First-principles data

PBEsol run on IrCo₆Ni in P6̄m2, neutral O interstitial, supercell size: 24 atoms finished: displacement d_max of the most displaced host atom = 0.299 angstrom
PBEsol run on Ir₄SbAs₃S₄ in R3 finished: formation energy per atom = -0.61 eV/atom
r2SCAN run on Ni15SiAl16 in Fm-3m finished: density of states N(E) averaged over approximately EF ± 0.4 eV = 0.358 states/eV per atom
PET-OMat-S (machine-learned potential) run on TaAs₂ in I4/mmm, (100) face, d_slab = 10.2 Å finished: surface energy σ = 1.17 J/m2
PET-MAD-S 1.6 (machine-learned potential) run on CsLi₂Sb in Pmmn finished: K0 = 15 GPa
PBEsol run on HgTl4S2 in P-1 finished: calculated energy gap between occupied and unoccupied states = 0.000 eV, calculated largest Eg near the Fermi energy = 0.261 eV
HSE06 run on KCN in Pmmn, (001) surface, 15.8 Å film finished: mean distance to the closest neighbouring atom = 1.715 angstrom, film thickness measured between the outermost atomic centers = 14.14 angstrom, minimum interatomic distance = 1.166 angstrom
PBEsol run on Zr₂TaS₆, neutral S monovacancy (next to 2 Ta and 1 Zr) in a sheet, supercell size: 27 atoms finished: work function = 5.27 eV
HSE06+D3 run on MgMn₂O₈ in P3̄m1 (remark: doubtful: it relaxed to a cell whose proportions differ from the given one's by over 8%) finished: calculated bandgap energy = 3.04 eV
MACE-MPA-0 (machine-learned potential) run on GaAlNAs in Cm, neutral Al-on-Ga antisite defect (next to 3 N), vs. pure elements, 36 atoms/cell (remark: doubtful: it relaxed to a cell whose proportions differ from the given one's by over 8%) finished: E_f = -1.35 eV
r2SCAN+D3(BJ)-ATM run on In2Al2BAs5 in R3m, neutral In vacancy (site 1 of 2), 40-atom cell, from the pure elements (remark: doubtful) finished: E_f = 2.39 eV
PBEsol run on Rb₂NiCl₅ in I4mm finished: mean atomic volume = 28.4 Å³ per atom
MACE-MPA-0 (machine-learned potential) run on LaTaO₄ in Cmc2₁, substitutional Bi on the Ta site, on 1 of 4 sublattice sites finished: energy of substitution = 7.84 eV
PBEsol run on LaNiCu₁₁ in P1̄, neutral Cu monovacancy (next to 12 Cu, 1 La and 1 Ni), supercell size: 26 atoms finished: density of states N(E) averaged over approximately EF ± 0.4 eV = 0.387 states/eV per atom
r2SCAN run on Rh₄CuAg₄ in Imm2 finished: R at 589 nm = 67.94 %, refractive index at 589 nm = 2.752, extinction coefficient at 589 nm = 4.501, refractive index at 193 nm = 0.874, extinction coefficient at 193 nm = 1.606
r2SCAN run on Y₂Sc₂Ge₂N in I4/mmm, (100) face, d_slab = 8.5 Å finished: work function = 3.18 eV
rMS-RPBEl run on V8Mo3 in C2/m, (110) surface, 7.9 Å film (remark: doubtful: it includes the strain energy of another functional's geometry) finished: surface energy σ = 2.96 J/m2
PBEsol run on YRuZn2 in I4/mmm, Hg substituting for Zn, 1 in 16 finished: density of states N(E) averaged over approximately EF ± 0.4 eV = 0.370 states/eV per atom
MVS run on OsTe₂, (010) slab, ca. 13 Å thick, outermost tellurium exchanged for sulfur finished: density of states N(E) averaged over approximately EF ± 0.2 eV = 0.224 states/eV per atom
LDA (VWN) run on ScAu₃ in Pmmn, (001) face, d_slab = 5.0 Å (remark: doubtful: it includes the strain energy of another functional's geometry) finished: surface energy σ = 1.27 J/m2
PBEsol run on Mn₂Rh₃Ge, (010) slab, ~13 Å thick, indexed on the ordered crystal's axes, outermost Mn replaced by Fe finished: magnetization M = 1.43 μB per atom
BEEF-vdW run on WAl₁₂ in Im3̄, substitutional vanadium on the W site, on 1 of 4 sublattice sites (remark: doubtful) finished: density of states N(E) averaged over approximately EF ± 0.4 eV = 0.380 states/eV per atom
r2SCAN+D3(BJ) run on SrMoGeO₅ in C2/c, neutral H interstitial, supercell size: 32 atoms finished: M_tot per cell = 9 Bohr magnetons, maximum local spin moment = 1.554 Bohr magnetons
PBEsol run on ordered AlP₀.₆As₀.₄ in C2 finished: lowest q = 0 optical phonon frequency ν_opt (minus sign if imaginary) = 122.5 1/cm